DFT results

formula; space group; method; modulus of elasticity in shear [GPa]; elastic modulus (E) [GPa]; Poisson's ratio; D_calc [g/cm^3]; bulk modulus of elasticity [GPa]; universal anisotropy index A^U
Mn4(C2O4)(PO4)2·2H2O; P21/c, No. 14; r²SCAN+U+rVV10; 23.2; 62.4; 0.35; 2.98; 67.2; 2.1
Sr2Rh4Sn3Sb; P-4m2, No. 115; r2SCAN; 31.1; 84.5; 0.36; 7.97; 100; 0.16
MgMnV(PO4)2F2; P-1, No. 2; r²SCAN+U; 60.1; 152; 0.26; 3.34; 100; 1.0
Ba2GaBiP; P21/m, No. 11; r²SCAN+rVV10; 14.3; 36.5; 0.28; 5.61; 26.3; 1.0